{"formula": "SrScPd2Al", "sg": "I-4m2", "case": "(100) surface, 8.5 Å film", "xc": "r²SCAN+D3(BJ)-ATM", "E_surf [J/m²]": 1.23}
{"formula": "La2Au4Ga3Sb", "sg": "P-4m2", "case": "neutral vacant gallium site (VGa) (5-fold site), 30-atom supercell, referenced to the pure elements", "xc": "PET-OMat-S (machine-learned potential)", "E_form [eV]": 1.11}